Formula, Symmetry, Case, Theory, Total magnetic moment per atom [μB per atom], observed
VMoI₆, P3̄1m, -, r2SCAN+rVV10, 0.62, -
NaLiCoO₂, P2₁/c, -, DFT (r2SCAN), 0.00, -
Cr3Co3Bi2, P-6m2, -, DFT (LDA), 0.40, -
Eu₂Au₁₂As₆P, P3̄, -, PBE+U, 0.67, -
VTi2ZrN4, P2/m, -1% biaxial strain in the (010) plane, DFT (PBEsol), 0.06, -
Mg₁₁La₅Co₆, Cmmm, -, DFT (PBE), 0.06, -
Bi₂RuFeO₆, R3, -, DFT (PBE), 0.39, -
NiO8Cl2, -, "sheet, +0.5% biaxial strain in its plane", RPBE+U, 0.18, -
sarcopside-type Ni₃P₂O₈, -, "uniaxial [010] strain of +3%, laterally clamped", LAK, 0.46, -
alpha-CsCrCl₃, P6₃/mmc, moments aligned ferromagnetically, hybrid DFT (HSE06), 0.80, -
FeNiS₂, Fd3̄m, -, DFT (LDA), 0.56, -
CoFe, Cmmm, -, DFT (PBE), 2.13, "CoFe (CsCl type (B2), Pm-3m): saturation moment per atom 2.35 μB (atomically ordered)"